Computed values

| Formula | Symmetry | Method | Result |
|---|---|---|---|
| GaNiPtRh | I-4m2, #119 | r2SCAN meta-GGA | Ni local moment 0.99 μ_B; Rh local moment 0.41 μ_B; Pt local moment 0.17 μ_B |
| BCo2Fe | Pnma, #62 | r2SCAN meta-GGA | Fe local moment 2.79 μ_B; Co local moment 1.51 μ_B; B local moment -0.11 μ_B |
| Br6IrMn | P-31m, #162 | r2SCAN+U+rVV10 | Mn local moment 4.36 μ_B; Ir local moment -0.30 μ_B; Br local moment -0.03 μ_B |
| EuLaPd2 | Amm2, #38 | r2SCAN meta-GGA | La local moment 0.06 μ_B; Eu local moment 6.78 μ_B |
| IrNi9Pt2 | P4/mmm, #123 | r2SCAN meta-GGA | Ir local moment 0.86 μ_B; Pt local moment 0.34 μ_B |
| C18H32CuN2O16 | P-1 | r2SCAN+rVV10 | Cu local moment 0.72 μ_B |
| LiNp2O8Pb | C2/m, #12 | r2SCAN meta-GGA | Np local moment 0.47 μ_B |
| Ce4ThO9 | I-4 | r2SCAN+U | Ce local moment 0.49 μ_B |
| C16H20Cl2CuN4O10 | P-1 | r2SCAN+rVV10 | Cu local moment 0.65 μ_B |
| Zr6IrCu5 | Cmmm | r2SCAN meta-GGA | Ir local moment -0.10 μ_B |
| La3MnSe6 | Cmc21, #36 | r2SCAN+rVV10 | Mn local moment 3.89 μ_B |
| CoIrRh2 | I-4m2, #119 | r2SCAN meta-GGA | Co local moment 2.17 μ_B; Ir local moment 0.32 μ_B |
| CoMg2Sc6 | Amm2, #38 | r2SCAN meta-GGA | Co local moment 1.07 μ_B |
| Ni12CuGa3 | P4/mmm | r2SCAN meta-GGA | Cu local moment 0.08 μ_B |
| Nb6PtGe | Pm-3 | r2SCAN meta-GGA | Nb local moment 0.13 μ_B; Pt local moment 0.14 μ_B |
| Ag2NiY8 | Cm, #8 | r2SCAN meta-GGA | Ni local moment 0.06 μ_B |